* Mg₅ZnGa₆ [Immm, orthorhombic], Al_{Mg} defect (site 1 of 3), 1 out of 15: DFT-r2SCAN energy of substitution 0.36 eV
* 2H-MoSe2 [P63/mmc], Ni substituting for Mo, 1 in 8: DFT-PBEsol (remark: doubtful: it includes the strain energy of another functional's geometry) energy of substitution 3.34 eV
* Fe₅Al₆ [C2/m, monoclinic], Ru_{Fe} defect (8-fold site), 1 out of 15: PET-OMat-S (machine-learned potential) energy of substitution -0.58 eV
* MoN [P3m1], Sb substituting for Mo, 1 in 18: PET-OMat-S (machine-learned potential) energy of substitution 4.29 eV
* Pt₁₃Ag₃ [P6̄m2, hexagonal], Au_{Pt} defect (next to 2 Ag and 10 Pt), 1 out of 26: PET-OMat-S (machine-learned potential) energy of substitution 0.13 eV
* Cu3Au-type MnPt₃, Si_{Pt} defect, 1 out of 24: DFT-PBEsol energy of substitution -1.00 eV
* Ca₂Cu₃Ga₂ [C2/m, monoclinic], Zn_{Ga} defect, 1 out of 8: DFT-HSE06 (remark: doubtful: it includes the strain energy of another functional's geometry) energy of substitution 0.49 eV
* Ti4NiC2 [Cmcm], Al substituting for Ni, 1 in 6: DFT-PBEsol energy of substitution 0.63 eV
* La2Co3RuGe4 [C222], Rh substituting for Co (site 2 of 3), 1 in 9: PET-OMat-S (machine-learned potential) energy of substitution -0.79 eV
* LaAl₃Si [I4mm, tetragonal], Ga_{Al} defect (5-fold site), 1 out of 15: LAK (remark: doubtful: it includes the strain energy of another functional's geometry) energy of substitution -0.32 eV
* ordered Cd₀.₇₅Zn₀.₂₅S [P3m1, trigonal], Ga_{Zn} defect (site 1 of 2), 1 out of 6: r2SCAN+rVV10 (remark: doubtful: it includes the strain energy of another functional's geometry) energy of substitution 1.42 eV
* cubic antiperovskite Ca3GeO [Pm-3m], Cu substituting for Ca, 1 in 21: DFT-PBEsol energy of substitution 2.84 eV